Simulation summary

## AgBiO2 (space group Aem2)
HSE06 with spin-orbit coupling results
spin splitting at the conduction edge in HSE06: 296 meV
linear coefficient of the conduction edge's spin splitting in HSE06: 1.76 eV Å
share of Rashba's pattern in the conduction edge's spins in HSE06: 31 %
share of the conduction edge's spins on one axis in HSE06: 96 %
overall share of the conduction edge's spins on one axis in HSE06: 92 %
valley splitting of the valence edge in HSE06: 0.000 meV